[r²SCAN-D4//ωB97X-D3(BJ)] gas-phase dissociative electron attachment e⁻ + Sn(CH2Ph)Cl3 → Sn(CH2Ph)Cl2 + Cl⁻ (remark: not checked against measurements): minimum energy thermochemically required for the reaction at 0 K = -0.05 eV
[RPBE//rev-vdW-DF2] SiH2CH2CHCH2 adsorbed at the Ni-terminated (100) face of δ-Ni2Si, with axes b < a < c (remark: the same calculation in rev-vdW-DF2 missed its lab check): energy of formation from CH4(g), SiH4(g) and H2(g) = 1.73 eV
[DD-PBE0 on HSE06 geometries] α-gallium nitride, interstitial W atom, charge +3, spin 1/2, about Cs symmetry, nucleus: Ga with 4 N at 1.88 to 2.10 Å and 1 Ga at 2.49 Å, 3.75 Å from the atom with the most spin, mean of 2 alike (remark: the isotropic part lacks core polarization): A_iso(⁶⁹Ga) = 28.7 MHz, ⁶⁹Ga anisotropic hyperfine parameter b (A∥ = a + 2b) = 1.43 MHz
[HSE06 + Boltzmann transport with a constant relaxation time] α-Ta5Si3 (I4/mcm), r2SCAN structure (remark: the same calculation in r2SCAN missed its lab check on Hall coefficients for a constant mean free path): weak-field ordinary Hall coefficient at 295 K with the magnetic field along the a axis = -4.29 ×10⁻¹⁰ m³/C, low-field ordinary RH (295 K, H ∥ c) = -7.21 ×10⁻¹⁰ m³/C, directional mean of the ordinary Hall coefficient for ωcτ ≪ 1 at 295 K (RH < 0 for electrons) = -5.27 ×10⁻¹⁰ m³/C
[RPBE on r²SCAN geometries] H/Cu(111) at a coverage of 13.7 atoms/nm², recoil ejection of Cu from the surface, kick along the outward normal to the Cu atom, which has 9 Cu-Cu and 3 Cu-H bonds to the surface and lies 0.79 Å below the highest atom, 0.66 nm² cell at 0 K (remark: the same calculation in r2SCAN missed its lab check on differences between elements' cohesive energies): energy required to fully detach neutral Cu without re-optimisation of any atomic positions = 4.03 eV
[rev-vdW-DF2] H loss from adsorbed cyclopentadienyl to give cyclo[CCHCHCHCH]* and H* on Ru(10-15): length of the breaking C-H bond in the transition state = 1.52 Å, abs(ν_imag) at the TS, rigid slab = 816 1/cm, Q_ads^TS (Bader, net) = -0.64 e, ΔZPE‡ (forward) = -0.19 eV
[scalar-relativistic r²SCAN] Ba–Au pair (neutral atoms, isolated), putative electronic ground state: energy of the highest occupied orbital at an internuclear distance of 0.4 Å = -4.27 eV, energy of the highest occupied orbital at an internuclear distance of 0.45 Å = -4.53 eV, energy of the highest occupied orbital at an internuclear distance of 0.5 Å = -3.90 eV, energy of the highest occupied orbital at an internuclear distance of 0.6 Å = -4.16 eV, energy of the highest occupied orbital at an internuclear distance of 0.7 Å = -2.16 eV, energy of the highest occupied orbital at an internuclear distance of 0.8 Å = -3.24 eV
[r²SCAN+rVV10] p-OSG (SiCOH) with 2 CH3 per 3 Si (cell composition Si27C18O45H54), one H2O molecule, guest stationary in the most stable position of one cell, its centre 2.34 Å from the nearest atom of the empty glass, nearest guest–host pair H–O at 1.99 Å (remark: the glass is a bond-switching model): rigid-host harmonic ω_max of the guest = 3770 1/cm, harmonic vibrational frequency of the guest's 2nd highest mode with the glass atoms frozen = 3680 1/cm, 3rd highest harmonic frequency of the guest (host atoms fixed) = 1620 1/cm, 4th highest harmonic normal-mode frequency of the gas species with the glass network fixed = 520 1/cm, 5th highest harmonic normal-mode frequency of the gas species with the glass network fixed = 460 1/cm, 6th highest harmonic normal-mode frequency of the gas species with the glass network fixed = 390 1/cm
[harmonic transition-state theory on r²SCAN+rVV10//rev-vdW-DF2] Mo(OH)Cl3* + H* → MoCl3* + H2O* on Mo(110) (remark: the same calculation in rev-vdW-DF2 missed its lab check on barriers; only an estimate, as no saddle converged; further bonds break past the saddle): log10 of the forward rate constant in s⁻¹ at 200 °C, per site at unit coverages = -7.9, log10 of the forward rate constant in s⁻¹ at 300 °C, per site at unit coverages = -3.9, log10 of the forward rate constant in s⁻¹ at 400 °C, per site at unit coverages = -1.0, log10 kb (s⁻¹ per site, unit coverages) at 300 °C = 13.1
[DFT-r2SCAN] (Mg, Hf)-codoped wurtzite AlN (12.5% and 12.5% of cation sites, respectively) with the dopants ordered into continuous columns parallel to c, Al36Mg6Hf6N48 supercell, cell relaxed to zero stress, no domain walls (remark: not checked against measurements): C11 = 338 GPa, C12 = 142 GPa, C13 = 114 GPa, C33 = 289 GPa, C44 = 110 GPa
[PBE0-D3(BJ)/SMD//B3LYP-D4] process H2O + Ga(OH)2(SbH2)(H2O) → Ga(OH)3(H2O) + SbH3 in the aqueous phase, pure water as a continuum only, non-dissociated solutes at 1 mol/L (remark: checked against only a few measurements): ΔG_rxn at 25 °C = 10.8 kJ/mol
[ωB97M-V/SMD//B3LYP-D4 with 12 explicit outer waters] aqueous half-reaction [Co(NH3)(H2O)5]³⁺ + e⁻ ⇌ [Co(NH3)(H2O)5]²⁺ (remark: the method's mean absolute error on like measurements is 0.19 V): standard redox potential (vs. SHE) = 1.64 V
[r²SCAN + Landauer transport] interstitial O at the Σ7 (321)[-111] symmetric tilt grain boundary in CsCl-type RuAl, solute coverage 1.0 atoms/nm² (remark: this method missed its lab check on pure metals' clean boundaries; may not be converged): solute contribution to the specific grain boundary resistance = 0.020 fΩ m², specific resistance = 1.14 fΩ m², mean reflection coefficient for electrons = 60.8 %, Landauer conductance per unit area = 0.5356 ×10¹⁵ S/m²
[r²SCAN with semicore states] non-crystalline In–Ga–Zn oxide with [In]:[Ga]:[Zn] = 2:2:1, O atom (bonded to 3 Ga at 1.85 to 2.07 Å), melt-quench model no. 3, without defects (remark: such values missed their lab check; a learned potential made the glass): ¹⁷O NMR quadrupolar coupling parameter C_Q = 5.36 MHz
[DFT-r2SCAN] cubic NiAl (nickel monoaluminide) (Pm-3m, no. 221), C–C complex, with each C sitting off-centre in its own Ni vacancy,, CsCl-type, 108-site cell, d(pair) = 3.18 Å, d(lattice sites) = 2.86 Å, 1 shared host NN, 1 Ni + 4 Al around each C (remark: not checked against measurements; the lone C has another site of nearly the same energy; may include binding to the vacancy beside C): pair binding energy (positive when binding is favorable) = 0.300 eV
[scalar-relativistic r²SCAN] He–Ne pair (neutral atoms, isolated), Ne → He (at rest), vs. E_lab, classical scattering on the repulsive part of V(r), lowest state found (remark: this method missed its lab check on noble gases' repulsion below 80 eV): −(1/N)(dE/dx)_n at E = 604 eV = 134 eV Å², −(1/N)(dE/dx)_n at E = 1812 eV = 156 eV Å², −(1/N)(dE/dx)_n at E = 6042 eV = 169 eV Å², −(1/N)(dE/dx)_n at E = 18125 eV = 139 eV Å²